Simulation summary

isolated neutral Si–As diatomic system, lowest-energy electronic solution found, vs. two non-interacting atoms
functional: scalar-relativistic LDA
remark: not checked against measurements
pair potential V(r) at r = 1.1 Å: 47.09 eV
pair potential V(r) at r = 1.2 Å: 30.12 eV
pair potential V(r) at r = 1.3 Å: 18.29 eV
pair potential V(r) at r = 1.4 Å: 10.04 eV
pair potential V(r) at r = 1.5 Å: 4.388 eV
pair potential V(r) at r = 1.6 Å: 0.627 eV

isolated neutral Na–Ta diatomic system, lowest-energy electronic solution found, vs. two non-interacting atoms
functional: scalar-relativistic LDA
remark: not checked against measurements
pair potential V(r) at r = 0.25 Å: 7650.8 eV
pair potential V(r) at r = 0.3 Å: 4887.5 eV
pair potential V(r) at r = 0.35 Å: 3239.2 eV
pair potential V(r) at r = 0.4 Å: 2237.3 eV
pair potential V(r) at r = 0.45 Å: 1595.0 eV
pair potential V(r) at r = 0.5 Å: 1158.7 eV

isolated neutral H–Cr diatomic system, lowest-energy electronic solution found, vs. two non-interacting atoms
functional: scalar-relativistic ωB97M-V
remark: not checked against measurements
pair potential V(r) at r = 0.25 Å: 387.3 eV
pair potential V(r) at r = 0.3 Å: 260.6 eV
pair potential V(r) at r = 0.35 Å: 179.2 eV
pair potential V(r) at r = 0.4 Å: 125.8 eV
pair potential V(r) at r = 0.45 Å: 90.06 eV
pair potential V(r) at r = 0.5 Å: 65.72 eV

isolated neutral Cl–W diatomic system, lowest-energy electronic solution found, vs. two non-interacting atoms
functional: scalar-relativistic MP2
remark: not checked against measurements
pair potential V(r) at r = 0.4 Å: 3394.9 eV
pair potential V(r) at r = 0.45 Å: 2388.4 eV
pair potential V(r) at r = 0.5 Å: 1710.2 eV
pair potential V(r) at r = 0.6 Å: 937.2 eV
pair potential V(r) at r = 0.7 Å: 553.2 eV
pair potential V(r) at r = 0.8 Å: 337.5 eV

isolated neutral Zn–Ta diatomic system, lowest-energy electronic solution found, vs. two non-interacting atoms
functional: scalar-relativistic PBE0
remark: not checked against measurements
pair potential V(r) at r = 0.35 Å: 7714.7 eV
pair potential V(r) at r = 0.4 Å: 5194.6 eV
pair potential V(r) at r = 0.45 Å: 3627.2 eV
pair potential V(r) at r = 0.5 Å: 2601.9 eV
pair potential V(r) at r = 0.6 Å: 1389.7 eV
pair potential V(r) at r = 0.7 Å: 754.7 eV

an isolated pair of neutral Ba and Os atoms, lowest electronic state found, relative to the separate atoms
functional: scalar-relativistic Hartree-Fock
remark: not checked against measurements; lacks spin-orbit coupling, which matters here
pair potential V(r) at r = 2 Å: 4.028 eV
pair potential V(r) at r = 2.2 Å: 2.194 eV

isolated neutral Nb–Mo diatomic system, lowest-energy electronic solution found, vs. two non-interacting atoms
functional: scalar-relativistic MP2
remark: not checked against measurements; less sure, as one determinant describes the pair poorly; far from CCSD(T), as second order isn't enough
pair potential V(r) at r = 1.5 Å: 3.693 eV
pair potential V(r) at r = 1.6 Å: -2.904 eV
pair potential V(r) at r = 1.8 Å: -9.004 eV

isolated neutral H–Ti diatomic system, lowest-energy electronic solution found, vs. two non-interacting atoms
functional: scalar-relativistic Hartree-Fock
remark: not checked against measurements
pair potential V(r) at r = 0.6 Å: 40.12 eV
pair potential V(r) at r = 0.7 Å: 24.50 eV
pair potential V(r) at r = 0.8 Å: 15.68 eV
pair potential V(r) at r = 0.9 Å: 10.29 eV
pair potential V(r) at r = 1 Å: 6.717 eV
pair potential V(r) at r = 1.1 Å: 4.176 eV

an isolated pair of neutral As and Hg atoms, lowest electronic state found, relative to the separate atoms
functional: scalar-relativistic ωB97M-V
remark: not checked against measurements
pair potential V(r) at r = 0.35 Å: 9080.6 eV
pair potential V(r) at r = 0.4 Å: 6254.4 eV
pair potential V(r) at r = 0.45 Å: 4420.4 eV
pair potential V(r) at r = 0.5 Å: 3155.0 eV
pair potential V(r) at r = 0.6 Å: 1664.9 eV
pair potential V(r) at r = 0.7 Å: 948.5 eV

isolated neutral Ca–Tc diatomic system, lowest-energy electronic solution found, vs. two non-interacting atoms
functional: scalar-relativistic r2SCAN
remark: not checked against measurements
pair potential V(r) at r = 0.6 Å: 868.0 eV
pair potential V(r) at r = 0.7 Å: 519.4 eV
pair potential V(r) at r = 0.8 Å: 306.0 eV

isolated neutral Ti–Cs diatomic system, lowest-energy electronic solution found, vs. two non-interacting atoms
functional: scalar-relativistic PBE0
remark: not checked against measurements
pair potential V(r) at r = 2.2 Å: 1.688 eV
pair potential V(r) at r = 2.4 Å: 0.637 eV
pair potential V(r) at r = 2.6 Å: 0.090 eV
pair potential V(r) at r = 2.8 Å: -0.243 eV

isolated neutral Co–Y diatomic system, lowest-energy electronic solution found, vs. two non-interacting atoms
functional: scalar-relativistic Hartree-Fock
remark: not checked against measurements
pair potential V(r) at r = 1.2 Å: 40.91 eV
pair potential V(r) at r = 1.3 Å: 26.54 eV
pair potential V(r) at r = 1.4 Å: 17.95 eV
pair potential V(r) at r = 1.5 Å: 13.01 eV
pair potential V(r) at r = 1.6 Å: 10.20 eV
pair potential V(r) at r = 1.8 Å: 6.031 eV